Computed values

DFT (PBEsol) run on Sb2FeGaO6 (space group R3, #146), (0001) biaxial strain, ε = -3% (remark: doubtful: the k-points may have missed a band edge, or a crossing of bands) finished: harmonic average of the effective mass of holes over crystal directions = 2.226 m_e
DFT (r2SCAN) run on alpha-FePO4 (space group P3121) (remark: not the ground state; doubtful) finished: harmonic average of the effective mass of holes over crystal directions = 3.720 m_e
DFT (PBE) run on Al3As2P (space group P3m1, #156) finished: harmonic average of the effective mass of holes over crystal directions = 0.276 m_e
DFT (r2SCAN) run on ordered Sn0.5Si0.5O2 (space group P21, #4), +3.6% [100] uniaxial strain, lateral dimensions fixed finished: harmonic average of the effective mass of holes over crystal directions = 4.565 m_e, strain energy per atom = 1.241 meV per atom, σ (uniaxial, tension positive) = 1.212 GPa
DFT-LDA run on CuBS2 (space group I-42d, #122) finished: harmonic average of the effective mass of holes over crystal directions = 0.579 m_e
DFT (PBEsol) run on ordered Hf0.25Zr0.25Ti0.5O2 (space group Pm, #6) finished: harmonic average of the effective mass of holes over crystal directions = 4.151 m_e
r2SCAN+D3(BJ) run on CuC5N3H4S (space group P21, #4), (001) biaxial strain, ε = +0.5% (remark: doubtful) finished: harmonic average of the effective mass of holes over crystal directions = 2.100 m_e
DFT (PBE) run on cubic perovskite CaHfO3 (space group Pm-3m, #221), external pressure of 12 GPa (remark: doubtful) finished: harmonic average of the effective mass of holes over crystal directions = 1.249 m_e
PW91 run on cubic ZrO2 (space group Fm-3m) finished: harmonic average of the effective mass of holes over crystal directions = 0.713 m_e
DFT-LDA run on ordered MgS0.8Te0.2 (space group I4/m, #87) finished: harmonic average of the effective mass of holes over crystal directions = 0.809 m_e
DFT-LDA run on BaCdAsF (space group P4/nmm), +3% uniaxial strain along [001] finished: harmonic average of the effective mass of holes over crystal directions = 0.321 m_e
DFT (PBE) run on ZrSiO4 (space group I-4m2, #119) (remark: doubtful) finished: harmonic average of the effective mass of holes over crystal directions = 5.186 m_e